Q: What does DFT (PBEsol) give for a neutral Mg antisite on the Rh site in ordered Mg$_{0.5}$Zn$_{0.5}$Rh$_2$O$_4$ (F$\bar{4}$3m) (28-atom cell, from the pure elements)?
A: The energy of formation is -4.69 eV.

Task: estimate the MACE-MPA-0+D3(BJ) (machine-learned potential) result for a neutral S vacancy defect (site 2 of 3) in ordered W$_{0.25}$Mo$_{0.75}$S$_{1.5}$Se$_{0.5}$ (P$\bar{6}$m2) (36-atom cell, from the pure elements).
Answer: energy of formation 3.01 eV

Task: estimate the DFT-LDA result for a neutral S-on-Hg antisite (site 2 of 2) in Cd3Hg2S5 (R3m) (30-atom cell, from the pure elements) (remark: doubtful: it includes the strain energy of another functional's geometry).
Answer: energy of formation 2.01 eV

Q: What does PET-OMAD-S (machine-learned potential) give for a neutral Ga vacancy (site 1 of 3) in GaAlP2 (P3m1) (36-atom cell, from the pure elements)?
A: The energy of formation is 4.40 eV.

Task: estimate the DFT (PBE) result for a neutral Mo antisite on the Hf site in ordered Hf$_{0.5}$Zr$_{0.5}$Mo$_2$ (F$\bar{4}$3m) (24-atom cell, from the pure elements).
Answer: energy of formation 1.67 eV

Q: What does MACE-MPA-0 (machine-learned potential) give for a neutral I vacancy defect in CdHgPI (Pmm2) (32-atom cell, from the pure elements)?
A: The energy of formation is 1.76 eV.

Task: estimate the PBE+D3 result for a neutral O vacancy defect (site 4 of 7) in Mg$_3$Zn$_4$O$_7$ (R3m) (42-atom cell, from the pure elements) (remark: doubtful: it includes the strain energy of another functional's geometry).
Answer: energy of formation 5.50 eV

Q: What does DFT-LDA give for a neutral Si antisite on the C site in beta-silicon carbide (54-atom cell, Si-rich)?
A: The energy of formation is 3.86 eV.

Task: estimate the DFT (PBEsol) result for a neutral Cd vacancy defect (next to 4 Cd and 8 Os) in Os$_4$Cd$_3$Si$_3$ (C2/m) (30-atom cell, from the pure elements).
Answer: energy of formation 0.42 eV

Q: What does DFT (PBE) give for a neutral Zr vacancy defect in ordered Zr$_{0.5}$Ti$_{0.5}$H (P$\bar{4}$m2) (32-atom cell, from the pure elements)?
A: The energy of formation is 2.76 eV.

Task: estimate the PET-OMAD-S (machine-learned potential) result for a neutral Pt vacancy (next to 6 Se) in Pt3TeSe5 (Cm) (27-atom cell, from the pure elements) (remark: doubtful: it includes the strain energy of another functional's geometry).
Answer: energy of formation 2.06 eV

Task: estimate the DFT (PBEsol) result for a neutral Sr vacancy in SrMg4Ti (P-6m2) (36-atom cell, from the pure elements) (remark: doubtful: it includes the strain energy of another functional's geometry).
Answer: energy of formation 2.11 eV